First-principles data

- NbSSe (space group #156): AM05 (remark: doubtful) mean density of states in a window of roughly ±0.4 eV centred on EF 0.686 states/eV per atom
- lead telluride, two-dimensional (2D) nanosheet, keeping the SnTe lattice: DFT (LDA) average distance from each atom to its closest neighbor 3.002 angstrom, vertical height h between the lowest and highest atoms 3.410 angstrom, mean bond length between the Pb site and its 5 nearest neighbours 3.130 angstrom
- CrFePtPd (space group #25), keeping the CrFePtNi lattice: rSCAN magnetic moment per atom 0.00 μB/atom
- AuCuFe2As2 (space group #115): DFT (LDA) magnetic moment per atom 0.70 μB/atom
- ordered MgSe0.75Te0.25 (space group #8): DFT-PBEsol minimum first-shell distance around Mg 2.564 angstrom, longest Mg bond length in the first coordination shell 2.756 angstrom
- CsCl-type ruthenium aluminide, under biaxial strain of +1.5% in the (111) plane: DFT-PBEsol softest optical mode frequency at q = 0 (negative if unstable) 298.7 cm^-1
- NaLiBa6N2 (space group #187), under biaxial strain of +3% in the (0001) plane: DFT-PBEsol perpendicular strain ε⊥ along the (0001) normal -0.229 %
- W4S3Se4Te (space group #156), at 1.5 GPa: r2SCAN+D3(BJ) lattice parameter along the a axis 3.259 angstrom, lattice parameter c 25.43 angstrom, density 9.051 g/cm^3, average distance from each atom to its closest neighbor 2.492 angstrom, minimum first-shell distance around Se 2.513 angstrom, longest Se bond length in the first coordination shell 2.527 angstrom
- brannerite-type copper metavanadate (space group #12): LAK (remark: not the ground state) magnetic moment per atom 0.11 μB/atom
- Nb7Pt6 (space group R-3m): DFT-r2SCAN volume per atom 17.0 Å³/atom
- ordered CdS0.25Se0.75 (space group #10), at 6 GPa: optB88-vdW (remark: doubtful) mean density of states in a window of roughly ±0.2 eV centred on EF 0.134 states/eV per atom
- RuTiV2O8 (space group Imm2): MACE-MPA-0 (machine-learned potential) volume per atom 10.6 Å³/atom